Computed values

According to DFT-LDA, Cr4Mg [I4/m] (on the lattice of Cr4Al) has an electronic DOS in a window of about ±0.2 eV centered on the Fermi energy of 0.834 states/eV per atom.